Computed values

Q: What does RPBE//rev-vdW-DF2 give for Mo(N(CH3)2) on the Mo(111) surface (remark: the same calculation in rev-vdW-DF2 missed its lab check)?
A: The formation energy relative to Mo(s), CH4(g), NH3(g) and H2(g) is 1.50 eV.

Task: estimate the LAK on r2SCAN geometries result for an O atom (bonded to 3 In and 1 Ga; 2.61 Å from the defect) at an O vacancy holding one H (charge +1; as H on metal; the missing O was bonded to 1 In and 2 Ga; nearest metals Ga at 2.1 Å, In at 2.3 Å, Ga at 2.7 Å, Ga at 3.3 Å and In at 3.5 Å) in amorphous In-Ga mixed oxide with a molar In-to-Ga ratio of 3:1 (remark: such values missed their lab check; a learned potential made the glass).
Answer: electric quadrupole coupling constant C_Q of the O-17 nucleus 2.93 MHz

Q: What does transition-state theory on rev-vdW-DF2//r2SCAN+rVV10 give for the reaction Mo(CO)5* + H2 → Mo(CO)4(H2)* + CO on Mo(CO)6-treated amorphous SiO2 (4.1 OH/nm², Mo(CO)5 adsorbed, CO released) (10 Pa gas pressure, 1.45 nm² cell) (remark: not checked against measurements; a higher saddle may lie on the way; an unconfirmed saddle; from a constrained structure, not a true saddle; one patch of a glass that a learned potential made; the slab has a lower form)?
A: The log10 of the surface reaction rate constant relative to the adsorbed state, k in s⁻¹, T = 250 °C is -1.7.

Task: estimate the r2SCAN+rVV10 result for polar orthorhombic (Pca21) ZrO2 with Ba on 3.12% of the cation sites and compensating vacancies on 1.56% of the O sites (Zr31BaO63 SQS (one configuration), (001) film strained biaxially by -3%, collective polarization reversal with role reversal of polar and spacer layers).
Answer: mean distance moved by the anions relative to the cations 0.593 Å and effective charge of an anion over its travel -2.07 e

Task: estimate the harmonic transition-state theory on RPBE//rev-vdW-DF2 result for the decomposition of chemisorbed or physisorbed CH3CH(CH3)NCH to surface-bound CH3C(CH3)NCH and H on Ni/Si-terminated NiSi(111).
Answer: log10(k_1/s⁻¹), forward step, T = 200 °C 1.0, log10(k_1/s⁻¹), forward step, T = 300 °C 3.0, log10(k_1/s⁻¹), forward step, T = 400 °C 4.4 and log10 of the reverse reaction rate per site in s⁻¹ at unit coverages and 300 °C 0.5

Q: What does PBE0-D3(BJ)//ωB97X-D3(BJ) give for the gas-phase dissociative ionization e⁻ + PdCp → Pd⁺ + Cp + 2 e⁻ (remark: not checked against measurements; a structure keeps a stray imaginary mode)?
A: The 0 K thermochemical threshold energy is 10.15 eV.

Q: What does r2SCAN+rVV10 give for pseudomorphic Ag on Pd(100) (remark: this method missed its lab check on wetting; the program warned about an electronic state; the slab's magnetism may be an artefact)?
A: The layer 1 addition energy per atom, relative to the equilibrium bulk metal (negative: wets) is -0.43 eV, the differential formation energy per atom of monolayer 2 (reference: unstrained bulk metal) is 0.00 eV, the γ(1 ML/substrate) − γ(bare substrate), with μ_metal = E_bulk is -0.91 J/m^2, the monolayer binding energy per adatom, relative to atoms in vacuum, for the first ML (> 0 if bound) is 3.60 eV and the energy per film atom to move the first monolayer from on top of the substrate to just below its top layer is 0.32 eV.

Q: What does optB88-vdW//rev-vdW-DF2 give for CCHCHCHC(ads) → CHCHC(ads) + CHC(ads) on TaSi2(10-12) with Si termination (remark: not checked against measurements; the surface itself rearranges)?
A: The reaction energy with each species adsorbed separately is -0.72 eV.

Task: estimate the r2SCAN+rVV10//rev-vdW-DF2 result for HCN(ads) → CH(ads) + N(ads) on C54-TiSi2(131) (Si/Ti termination, a < b < c) (remark: the same calculation in rev-vdW-DF2 missed its lab check; the surface itself rearranges).
Answer: intrinsic activation energy of the surface step, from the adsorbed reactant 0.55 eV

Q: What does ωB97X-D3(BJ) give for gaseous Co(CO)2(NO)(NH3) (name: amminedicarbonyl(nitrosyl)cobalt)?
A: The ZPE correction is 1.685 eV.

Q: What does r2SCAN+rVV10 give for a surface Ru atom (bonded to 9 Ru, and to Cl of the adsorbate; level with the adsorbate-free surface's top heavy atom; one of 3 alike) beside reacted HfCp2Cl2 (split into C10H10ClHf (on Ru) and Cl (on Ru)) on Ru(0001) (clean surface) (adsorbed at a surface density of 0.99 × 10¹⁴ per cm²) (remark: other products may be lower)?
A: The length of the shortest ruthenium–ruthenium bond is 2.56 Å, the longest Ru–Ru bond length is 2.75 Å and the Ru–Cl(ads) bond length is 2.50 Å.

Q: What does scalar-relativistic r2SCAN give for an isolated pair of neutral Rh and Au atoms (lowest electronic state found, classical scattering by the repulsive part of the potential, Au striking Rh at rest, by laboratory energy) (remark: not checked against measurements)?
A: The nuclear stopping cross-section S_n(E) at E = 291 eV is 696 eV Å², the nuclear stopping cross-section S_n(E) at E = 874 eV is 1380 eV Å², the nuclear stopping cross-section S_n(E) at E = 2914 eV is 2700 eV Å² and the nuclear stopping cross-section S_n(E) at E = 8742 eV is 4600 eV Å².

Q: What does DFT-PBEsol give for iridium atoms randomly occupying aluminum lattice sites in cubic IrAl (#221) (c = 11.8/100 per lattice site, or 24% relative to Al sites only) (remark: a cell changed shape, which a film might not allow)?
A: The density of states at the Fermi level is 0.47 states/(eV atom).

Q: What does transition-state theory with Eckart tunneling on ωB97M-V//ωB97X-D3(BJ) give for the protolytic elimination of HCl from HfCl4 + HI to form HfCl3I in the gas phase (remark: this method missed its lab check on rates)?
A: The log10 of the bimolecular rate constant in cm³/(molecule·s) at 100 °C (high-pressure limit) is -19.1, the log10 of the bimolecular rate constant in cm³/(molecule·s) at 200 °C (high-pressure limit) is -17.7, the log10 of the bimolecular rate constant in cm³/(molecule·s) at 300 °C (high-pressure limit) is -16.8 and the log10 of the bimolecular rate constant in cm³/(molecule·s) at 400 °C (high-pressure limit) is -16.1.

Q: What does RPBE//r2SCAN+rVV10 give for the reaction O-H* + WF6 → O-WF5* + HF (first ligand exchange) on hydroxylated monoclinic ZrO2(-111), with 4.5 bridging OH per nm² (cell area 1.33 nm²) (remark: r2SCAN+rVV10 missed its lab check on barriers; other bonds change too)?
A: The activation barrier (from the start of the path) is 0.78 eV, the ΔE_TS (vs. separated reactants) is 0.22 eV and the reverse barrier from the adsorbed products is 1.31 eV.

Q: What does ωB97M-V/SMD//B3LYP-D4 give for the aqueous-phase H2O2 oxidation of the SiF3-SiH3 cluster model of Si at its Si-Si bond (reactants plus 3 explicit H2O, etchant conc. 1 M, multistep oxidative route) (remark: this method missed its lab check; the change with temperature is unreliable)?
A: The overall free-energy barrier ΔG‡ (80 °C, largest climb from the reactants or any earlier minimum) is 73.9 kJ/mol and the log₁₀(k_TST/s⁻¹) per bond (80 °C, [etchant] = 1 M) is 1.9.